Simulation summary

1. Ca2BiScO6 [P21/c]: r2SCAN + SOC spin-splitting energy ΔE (VB) 0.00 meV, valence-band spin-splitting strength αv 0.00 eV Å, conduction-band spin splitting 0.00 meV, conduction-band spin-splitting constant α 0.00 eV Å
2. monoclinic Sr2KIO6 [P21/c]: r2SCAN + SOC spin-splitting energy ΔE (VB) 0.00 meV, valence-band spin-splitting strength αv 0.00 eV Å, conduction-band spin splitting 0.00 meV, conduction-band spin-splitting constant α 0.00 eV Å
3. Cu2Mg3Cl8 [C2/m]: r2SCAN + SOC spin-splitting energy ΔE (VB) 0.00 meV, valence-band spin-splitting strength αv 0.00 eV Å, conduction-band spin splitting 0.00 meV, conduction-band spin-splitting constant α 0.00 eV Å
4. BaGa2O3S [Imm2]: r2SCAN + SOC spin-splitting energy ΔE (VB) 3 meV, conduction-band spin splitting 0.00 meV